Computed values

We ran HSE06 on Ge4SPoTe2 (Fmm2) and found that its calculated min. direct gap is 0.479 eV.
When monoclinic C₄HN₅ (P2₁/c) is calculated with LDA, the calculated min. direct gap is 3.898 eV.